Computed values

a-TiO2 (4.1 OH/nm²) bearing O-MoO2(acac)* formed by O-H* + MoO2(acac)2 → O-MoO2(acac)* + Hacac, reaction MoO2(acac)* + H2 → MoHO2* + Hacac, surface cell area 1.46 nm² by rev-vdW-DF2//r2SCAN+rVV10 (remark: not checked against measurements; one patch of a glass that a learned potential made; the precursor's own reaction is doubtful) => ΔEr for forming the adsorbed products from the non-interacting reactants 0.69 eV, reaction energy from the separated reactants to the separated products 1.89 eV, gaseous product desorption energy 1.20 eV
NH2-terminated α-cristobalite SiO2(101) (4.9 NH2/nm²), reaction Ru(tmm)(CO)3 → Ru(tmm)(CO)2* + CO (Ru(tmm)(CO)3 = tricarbonyl(trimethylenemethane)ruthenium), surface cell area 1.63 nm² by optB88-vdW//r2SCAN+rVV10 (remark: not checked against measurements; the slab has a lower form; the surface is metastable, as it has a lower form) => ΔEr for forming the adsorbed products from the non-interacting reactants 0.14 eV, reaction energy from the separated reactants to the separated products 0.31 eV, gaseous product desorption energy 0.17 eV